DFT results

Task: estimate the r²SCAN+rVV10 result for (V_O + H) near the interface of monolayer MoS<sub>2</sub> with an overlying amorphous HfO<sub>2</sub> film (in the amorphous HfO<sub>2</sub>, 1.1 Å away from interface 1) (remark: one site in one model; a metastable level in HSE06; the passivant doesn't stay bonded at the defect; includes a wider rearrangement of the stack; a broken-symmetry spin state; its depth differs with its charge; the same calculation in HSE06 missed its lab check).
Answer: trap level E<sub>t</sub>(0/-1) measured from E<sub>V</sub> of the MoS<sub>2</sub> monolayer 1.37 eV

Q: What does PBEsol (partly with r²SCAN force constants) + T-matrix and Boltzmann transport give for a Ge-on-Al substitution (GeAl) in AlSb (aluminium antimonide) (defect charge -1, off-center Ge resembling an interstitial next to a vacancy, scattering by free carriers excluded, 1e20 defects per cm³) (remark: the same calculation in r2SCAN missed its lab check on dopants that give free carriers; from a small supercell, whose images affect the defect strongly)?
A: The κ<sub>lat</sub> at room temperature with the defects modeled as pure mass disorder is 34.2 W/mK.

Q: What does r²SCAN give for a Na-on-Al substitution (NaAl) in corundum (aluminium oxide) (net magnetization 2 μB (q = +2), 3 μB (q = +1), metastable geometry for q = +1) (remark: the spin is unsure; one charge would lose its carrier to a band; this method missed its lab check)?
A: The ε(2+/1+) − E<sub>v</sub> is -0.88 eV and the E<sub>c</sub> − ε(2+/1+) is 8.03 eV.

Task: estimate the ωB97M-V//ωB97X-D3(BJ) result for gaseous IrO(C2H4)(acac) (acac: acetylacetonate) (remark: the singlet is spin-contaminated, so the true gap may be twice this; strong spin-orbit coupling is left out).
Answer: relative energy of the singlet (triplet taken as zero) 33.4 kJ/mol

Task: estimate the r²SCAN on r²SCAN+rVV10 geometries result for a Cl atom (in a molecule with no bond to the surface; bonded to 3 F) of intact adsorbed ClF3 on (2×1)-reconstructed Si(100) surface with one Si–OH and one Si–H per dimer, all Si–OH on the same side of the row (adsorbed at an areal density of 0.85/nm²) (remark: the surface is metastable, as it has a lower form; at best metastable, as a reacted form is lower).
Answer: ground-state QTAIM charge of Cl 1.23 e

Q: What does PBE0-D3(BJ)//ωB97X-D3(BJ) give for the gas-phase ligand exchange WOCl<sub>4</sub> + CH<sub>3</sub>C(O)OH → WO(CH<sub>3</sub>C(O)O)Cl<sub>3</sub> + HCl (remark: the same calculation in ωB97M-V missed its lab check on activation energies; the saddle lies below the separated products)?
A: The activation enthalpy at 298 K relative to the separated reactants on the singlet surface is -11.8 kJ/mol.

Q: What does r²SCAN ΔSCF on r²SCAN+rVV10 geometries give for an In atom (in C2H6In; bonded to 2 C, and to O of the surface) of the adsorbed product of the step O-H* + InMe3 → O-InMe2* + CH4 on Si<sub>0.5</sub>Ge<sub>0.5</sub>(100) slab with one Si-bound OH and one Ge-bound H per dimer, alternating between the two sides of the row (adsorbed at an areal density of 0.82/nm²) (remark: not checked against measurements; one random arrangement of the alloy; the product may have lower forms)?
A: The ΔBE(In 3d5/2) vs. In bonded to 3 C in InMe3(g) is -0.94 eV, the ΔBE_initial(In 3d5/2) vs. In bonded to 3 C in gaseous InMe3 is 0.65 eV and the ΔE<sub>FS</sub>, final-state In 3d5/2 shift relative to In with 3 C neighbours in free In(CH3)3 is -1.59 eV.

Q: What does r²SCAN+rVV10//rev-vdW-DF2 give for CF<sub>3</sub>C(O)CHC(CF)O* dissociating to CF<sub>2</sub>C(O)CHC(CF)O* + F* on Al/Cu-terminated θ-CuAl<sub>2</sub>(101) (remark: the same calculation in rev-vdW-DF2 missed its lab check)?
A: The activation energy from the adsorbed reactant is 0.71 eV.

Q: What does LAK with a full core hole on r²SCAN geometries give for an O atom (neighbours Ga at 1.81 Å (which has 4 O), Ga at 1.91 Å (3 O), Zn at 1.94 Å (4 O); 3.16 Å from the defect) at an O vacancy (charge 0; the missing O was bonded to 3 Ga; nearest metals Ga at 1.6 Å, Ga at 1.6 Å, Ga at 2.9 Å, Zn at 3.7 Å and Ga at 3.7 Å) in amorphous GaZnO_x (Ga/Zn = 5/1) (remark: such values missed their lab check; a learned potential made the glass)?
A: The O K-edge XANES onset shift (same atom, with defect minus without) is -0.66 eV and the O K-edge XAS centroid shift vs. the same atom in the defect-free structure is 0.00 eV.

Task: estimate the harmonic transition-state theory on r²SCAN+rVV10//rev-vdW-DF2 result for the reaction Ta(CH3)3Cl2* → Ta(CH2)(CH3)2Cl2* + H* on Al-terminated Al3Ta(110) precovered with 17.9 Ta per nm² (1.4 nm² cell) (remark: the same calculation in rev-vdW-DF2 missed its lab check on clean surfaces' barriers; it may split as it lands; may be too fast, as any rise to the separated fragments isn't counted).
Answer: log10 of the forward rate constant in s⁻¹ at 200 °C 11.7, log10 of the forward rate constant in s⁻¹ at 300 °C 12.0 and log10 of the forward rate constant in s⁻¹ at 400 °C 12.2

Q: What does r²SCAN+rVV10//rev-vdW-DF2 give for decomposition of adsorbed CH<sub>3</sub>OH to adsorbed CH<sub>3</sub> and adsorbed OH on Mo(110) with 8.0 preadsorbed O atoms per nm² (periodic surface cell of 1.12 square nanometres) (remark: the same calculation in rev-vdW-DF2 missed its lab check on clean surfaces' barriers)?
A: The activation energy from the adsorbed reactant is 1.13 eV, the reverse activation barrier from the separately adsorbed products is 2.60 eV and the transition-state energy relative to that on the clean surface, both referenced to the gas phase is -0.11 eV.

Q: What does rev-vdW-DF2 give for the band of the antisymmetric N-H stretch of weakly hydrogen-bonded NH2 bonded to Si (one mode per cell) at the reacting site before the step N-HfCl(NH2)2* + NH3 → N-Hf(NH2)3* + HCl (earlier: HfCl4 binds at N-H and loses Cl as HCl, then NH3 replaces the grafted group's Cl with NH2, releasing HCl (twice)) on β-Si<sub>3</sub>N<sub>4</sub>(0001) with surface densities of 6.0 nm⁻² for NH<sub>2</sub> and 6.0 nm⁻² for NH (slab model with a cell area of 1.5 nm²) (remark: not checked against measurements)?
A: The absolute IR intensity A per cell (E-field perpendicular to the surface) is 2.7 km/mol.

Task: estimate the HSE06 on r²SCAN geometries result for an O atom (bonded to 1 Ga and 3 Zn at 1.88 to 2.11 Å) (the higher in coupling of 2 such) in amorphous GaZnO_x (Ga/Zn = 1/1) (defect-free, melt-quenched sample 4) (remark: such values missed their lab check; a learned potential made the glass).
Answer: C_Q (e²qQ/h) of ¹⁷O 2.48 MHz

Q: What does DD-PBE0 on HSE06 geometries give for a Ni-on-Ti substitution (NiTi) in rutile titania (charge -2, spin 1, about D2h symmetry, nucleus: Ti with 6 O at 1.87 to 2.00 Å, 3.54 Å from the atom with the most spin, mean of 4 alike) (remark: not checked against measurements)?
A: The quadrupole coupling constant eQV_zz/h for titanium-47 is -23.1 MHz.

Q: What does PBEsol on HSE06 geometries give for the Ti–F complex (TiSi–FC) in 4H-carborundum in P6<sub>3</sub>mc (4H polytype, charge 0, spin 1/2, on the hexagonal site of Si and the quasi-cubic site of C, about Cs symmetry, nucleus: Ti with 3 C at 1.99 to 2.08 Å and 1 F at 2.02 Å, part of the defect and with the most spin) (remark: not checked against measurements)?
A: The quadrupole coupling constant eQV_zz/h for titanium-47 is 24.4 MHz.

Q: What does r²SCAN give for Ar at an interstitial site (Ar<sub>i</sub>) in TaN (tantalum mononitride) in P-62m (Ar partial pressure 1 bar, compound phases not considered) (remark: not checked against measurements; the small cell strains the interstitial, raising its energy)?
A: The log₁₀ solubility of Ar (Ar/host atomic ratio) at 100 °C is -188.1, the log₁₀ solubility of Ar (Ar/host atomic ratio) at 400 °C is -107.7 and the log₁₀ solubility of Ar (Ar/host atomic ratio) at 800 °C is -70.5.

Q: What does HSE06 give for a near-interfacial V_O center in the Al<sub>2</sub>O<sub>3</sub> (amorphous)/β-Ga<sub>2</sub>O<sub>3</sub>(-201) stack (6.0 Å into β-Ga<sub>2</sub>O<sub>3</sub> from interface 1, site bonded to 4 Ga) (remark: one site in one model; a metastable level; this method missed its lab check)?
A: The defect level (+1/0) above E<sub>V</sub> of a-Al<sub>2</sub>O<sub>3</sub> is 2.15 eV and the depth of the (+1/0) defect level below the conduction band edge of amorphous Al<sub>2</sub>O<sub>3</sub> is 3.29 eV.

Q: What does PBEsol ΔSCF on r²SCAN+rVV10 geometries give for a C atom (in C4H13N2Si; bonded to 3 H and N; one of 4 alike) of the adsorbed product of the step O-H* + SiH(NMe2)3 → O-SiH(NMe2)2* + HNMe2 on hydroxylated α-cristobalite SiO<sub>2</sub>(101) (single silanols, 4.9 OH/nm²) (adsorbed at an areal density of 0.61/nm²) (remark: not checked against measurements; the product may have lower forms)?
A: The C 1s core-level shift relative to C bonded to 3 H and N in gas-phase SiH(NMe2)3 is 0.04 eV.

Q: What does r²SCAN on HSE06 geometries give for S on Ge's site next to interstitial O in diamond-cubic Ge in Fd-3m (at the measured lattice, charge +1, spin 1/2, about C1 symmetry, nucleus: Ge with 4 Ge at 2.44 to 2.45 Å, 6.08 Å from the atom with the most spin)?
A: The atomic spin population (Voronoi partitioning) is 0.023 electrons.

Task: estimate the harmonic transition-state theory on optB88-vdW//rev-vdW-DF2 result for the reaction Ni(iPr-amd)2* → Ni(CH3CH(CH2)NC(CH3)NCH(CH3)CH3)(iPr-amd)* + H* on Al/Ni-terminated NiAl(110) precovered with 8.5 H per nm² (1.64 nm² cell, iPr-amd: N,N'-diisopropylacetamidinate) (remark: the same calculation in rev-vdW-DF2 missed its lab check on clean surfaces' barriers; the barrier may be too low, as DFT didn't follow the whole path; any barrier to entering the layer is left out; may be too fast, as any rise to the separated fragments isn't counted).
Answer: base-10 logarithm of the reaction probability per incident gas molecule at 300 °C, if not blocked by the layer -2.1

Task: estimate the r²SCAN result for Ge diffusion via vacancies in ZrN (zirconium mononitride) in Fm-3m (N-site species + V_N pair, chemical-potential range cut off by elemental precipitation or spontaneous vacancies, stability against other compounds not imposed) (remark: this method missed its lab check; diffusion in real samples may be far faster).
Answer: activation energy for diffusion including vacancy formation in the zirconium-rich limit 3.25 eV and activation energy for diffusion including vacancy formation in the nitrogen-rich limit 5.46 eV

Q: What does r²SCAN give for an O atom (bonded to 2 In and 2 Ga; 3.19 Å from the defect) at interstitial H (charge -1; as a hydroxyl; nearest metals In at 2.3 Å, Ga at 2.5 Å, Ga at 2.6 Å, Ga at 2.7 Å and Zn at 3.0 Å) in amorphous In-Ga-Zn-O (In:Ga:Zn = 2:3:1) (remark: such values missed their lab check; a learned potential made the glass; metals trap two of the electrons, and in HSE06 such forms are almost never as stable as charge +1; includes a lasting rearrangement of the glass)?
A: The C_Q (e²qQ/h) of ¹⁷O is 2.80 MHz and the quadrupolar asymmetry parameter η<sub>Q</sub> is 0.53.

Task: estimate the HSE06 result for B at an interstitial site (B<sub>i</sub>) in cubic diamond (carbon) (net magnetization 0 μB (q = -1), 1 μB (q = -2), metastable geometry for q = -1) (remark: the same atoms are lower as another defect).
Answer: ε(1-/2-) − E<sub>v</sub> 4.94 eV and E<sub>c</sub> − ε(1-/2-) 0.36 eV

Q: What does ωB97M-V//ωB97X-D3(BJ) give for gaseous V(OH)(OEt)3⁺ (cation of: triethoxo(hydroxo)vanadium)?
A: The ground-state multiplicity is 1.